First-principles data

Ni2In3 contact to 4H-SiC(0001) | r²SCAN with HSE06 band edges (remark: this method failed its lab check) | n-SBH 1.19 eV | p-SBH 1.94 eV
Ni3Ge contact to 4H-SiC(0001) | r²SCAN with HSE06 band edges (remark: this method failed its lab check) | n-SBH 1.26 eV | p-SBH 1.87 eV
Pd(001)/B-type pentoxide-type Nb2O5(110) | r²SCAN+rVV10 with HSE06 band edges | n-SBH 1.59 eV
ZrTe2/1L-GaS | r²SCAN+rVV10 with HSE06 band edges (remark: this method failed a lab check: a barrier's change between two contacts, against spectra) | n-SBH 1.404 eV | p-SBH 1.87 eV
Hf4CuSi4 contact to InGaP2(001) | r²SCAN with HSE06 band edges (remark: this method failed its lab check) | n-SBH 0.55 eV | p-SBH 1.19 eV
Bi(01-12)/1L-TiS3 | r²SCAN+rVV10 with HSE06 band edges (remark: this method failed a lab check: a barrier's change between two contacts, against spectra) | n-SBH 0.245 eV | p-SBH 0.87 eV
Cr on Cd2SeTe(110) | r²SCAN with HSE06 band edges (remark: this method failed a lab check: a barrier's change between two contacts on one III–V crystal; this method failed a lab check: a barrier's change between two nitrides or other such compounds on Si or Ge) | n-SBH -0.40 eV | p-SBH 1.50 eV
cubic Ir(100) on orthorhombic SrHfO3(101) | r²SCAN+rVV10 with HSE06 band edges (remark: this method failed a lab check: a barrier's change between two metals on one substrate) | n-SBH 3.01 eV | p-SBH 2.73 eV
Ta(100)/1L-SnSe | r²SCAN+rVV10 with HSE06 band edges (remark: the sheet didn't stay whole; this method failed a lab check: a barrier's change between two contacts, against spectra) | n-SBH 0.341 eV | p-SBH 1.204 eV
delafossite PtCoO2(0001) on B1 NaH(100) | r²SCAN+rVV10 with HSE06 band edges (remark: this method failed a lab check: a barrier's change between two metals on one substrate) | n-SBH 0.53 eV | p-SBH 4.37 eV
Yb contact to 3C-SiC(100) | r²SCAN with HSE06 band edges (remark: this method failed its lab check) | n-SBH 0.44 eV | p-SBH 1.78 eV
TiRu contact to 4H-SiC(0001) | r²SCAN with HSE06 band edges (remark: this method failed its lab check) | n-SBH 1.44 eV | p-SBH 1.69 eV